First-principles data

Sn3Sb2Se6 (P-31m), Cu substituting for Sn (site 2 of 2), 1 in 9 by MS-B86bl (remark: doubtful: it includes the strain energy of another functional's geometry) => ΔE_sub 1.0 eV
monoclinic Al4 Cu4 Mo3 (Cm, No. 8), Co_Cu (site 4 of 4), 1 in 12 by r2SCAN+rVV10 => ΔE_sub 0.1 eV
trigonal Pt2 S1 Se5 Sn1 (P3m1, No. 156), P_S, 1 in 4 by PET-MAD-S 1.6+D3(BJ) (machine-learned potential) => ΔE_sub 0.7 eV
orthorhombic Se1 Te5 Zn6 (Pmm2, No. 25), Cd_Zn (site 1 of 4), 1 in 12 by MACE-MPA-0 (machine-learned potential) => ΔE_sub 0.1 eV
CuAl2-type iron digermanide, Cr_Fe, 1 in 8 by DFT (PBEsol) => ΔE_sub 0.5 eV
tetragonal Fe3O4 (iron(II,III) oxide) (I4_1/amd, No. 141), Si_Fe (4-fold site), 1 in 12 by DFT (r2SCAN) (remark: doubtful: two programs disagree under PBEsol) => ΔE_sub -3.7 eV
trigonal Cd5 Hg1 Se1 Te5 (P3m1, No. 156), Sb_Hg, 1 in 4 by DFT-LDA (remark: doubtful: it includes the strain energy of another functional's geometry) => ΔE_sub 1.6 eV
wurtzite indium phosphide (P6_3mc, No. 186), Hg_In, 1 in 24 by DFT (r2SCAN) (remark: doubtful) => ΔE_sub 1.8 eV
Ta2WAlC2 (P3m1), Hf substituting for Ta (site 3 of 4), 1 in 16 by PET-MAD-S 1.6 (machine-learned potential) => ΔE_sub -0.4 eV
hexagonal Au3 Sr1 Zn2 (P6/mmm, No. 191), Sn_Zn, 1 in 12 by PET-MAD-S 1.6 (machine-learned potential) => ΔE_sub 0.5 eV
hexagonal Cu5 Zr1 (P6/mmm, No. 191), Ta_Zr, 1 in 6 by optB88-vdW (remark: doubtful: it includes the strain energy of another functional's geometry) => ΔE_sub 1.8 eV
triclinic Ge3 Si1 Sn2 (P1, No. 1), Bi_Ge (site 3 of 6), 1 in 12 by hybrid DFT (HSE06) (remark: doubtful) => ΔE_sub 1.1 eV
tetragonal Nb2 Ta1 W5 (I4/mmm, No. 139), Sc_Ta, 1 in 4 by r2SCAN-L => ΔE_sub 1.4 eV
tetragonal Sr3SiO5 (tristrontium silicate) (I4/mcm, No. 140), La_Sr (10-fold site), 1 in 12 by DFT-LDA (remark: doubtful: it includes the strain energy of another functional's geometry) => ΔE_sub 1.4 eV
rhombohedral La8 N1 P3 S3 (R-3m, No. 166), Se_S, 1 in 6 by MACE-MPA-0 (machine-learned potential) => ΔE_sub 0.4 eV
tetragonal Ba1 Cd4 Pt2 (P4_2/mnm, No. 136), Hg_Cd, 1 in 16 by DFT-LDA (remark: doubtful: it includes the strain energy of another functional's geometry) => ΔE_sub 0.0 eV
L12 MnPt3 (Pm-3m), Bi substituting for Mn, 1 in 8 by DFT (PBEsol) (remark: doubtful) => ΔE_sub 1.6 eV
orthorhombic Ru2 Ta1 Ti1 (Cmmm, No. 65), Hf_Ti (site 2 of 2), 1 in 6 by SCAN+rVV10 (remark: doubtful: it includes the strain energy of another functional's geometry) => ΔE_sub 0.1 eV
tetragonal K1 Te2 Tl1 (I4/mcm, No. 140), Pb_Tl, 1 in 8 by hybrid DFT (HSE06) (remark: doubtful) => ΔE_sub 0.1 eV
tetragonal FeSi2 (iron disilicide) (P4/mmm, No. 123), Co_Si, 1 in 16 by hybrid DFT (HSE06) => ΔE_sub 0.4 eV
orthorhombic Ga3 Pt4 Y2 Zn1 (C222, No. 21), In_Ga (8-fold site), 1 in 9 by SevenNet-0 (machine-learned potential) => ΔE_sub 0.4 eV
tetragonal Al4 Co1 Ru3 (P4/mmm, No. 123), Pt_Co, 1 in 4 by optB86b-vdW (remark: doubtful: it includes the strain energy of another functional's geometry) => ΔE_sub -1.1 eV
orthorhombic Ir1 Pt1 Si4 (Fddd, No. 70), Sb_Si, 1 in 16 by BEEF-vdW (remark: doubtful: it includes the strain energy of another functional's geometry) => ΔE_sub 1.2 eV
ReSeTe, As substituting for Se (site 1 of 2) in a sheet, 1 in 12 by PET-MAD-S 1.6 (machine-learned potential) => ΔE_sub 0.6 eV